First-principles data

Q: What does MACE-MPA-0 (machine-learned potential) give for alpha-SrSiO3 [C2/c] (+3.6% biaxial strain in the (001) plane)?
A: The energy relative to the unstrained cell is 12.29 meV/atom and the mean in-plane stress, positive in tension is 3.335 GPa.